Simulation summary

We ran DFT (PBEsol) on tetragonal Nb₃NiRu₄ (I4/mmm, tetragonal) and found that its enthalpy of formation is -0.16 eV per atom.

We ran DFT-LDA on cubic Ni₇Si (Fm-3m, cubic) and found that its mean density of states in a window of roughly ±0.2 eV centred on EF is 1.405 states/eV per atom, its spin polarisation of the electronic states near the Fermi level is -50.39 % and its largest atomic spin magnetic moment is 0.451 μ_B.

When triclinic C₃₂H₃₄N₂O₂Se₂ (P-1, triclinic) is calculated with r²SCAN+D3(BJ) (remark: doubtful), the lattice parameter c is 15.96 angstrom.

We ran PET-OMat-S (machine-learned potential) on Sr2CaMgCl8 (Cmmm) and found that its energy relative to the Immm ordering is -2.175 meV per atom.